When tetragonal TiPt₂Al intermetallic (No. 99) is calculated with r²SCAN, the ΔE_f is -0.93 eV/atom. We ran GGA-PBEsol on cubic HfNiSi (hafnium nickel silicide) (No. 216) and found that its ΔE_f is -0.86 eV/atom. We ran GGA-PBEsol on tetragonal TiNbC₂ (titanium niobium carbide) (No. 123) and found that its ΔE_f is -0.81 eV/atom. We ran r²SCAN on rhombohedral magnesium germanium nitride (MgGeN₂) (No. 166) (remark: doubtful: it includes the strain energy of another functional's geometry) and found that its ΔE_f is -0.54 eV/atom.